rev-vdW-DF2 gives the band of the bend of OH bonded to Ru and Si (mixed with the Si-O stretch of O bonded to Ru and Si; one mode per cell) at the reacting site after the step O-Ru(EtCp)* + N2H4 → O-Ru(NHNH2)* + EtCpH (earlier: Ru(EtCp)(dmpd) binds at O-H and loses dmpd as Hdmpd; dmpd = 2,4-dimethylpentadienyl) on SiO$_{2}$(101) (α-cristobalite, 4.9 single silanols/nm²) (1.6 nm² cell) (remark: such values missed their lab check in r2SCAN+rVV10; the product may have lower forms) a harmonic wavenumber of 1035 cm-1.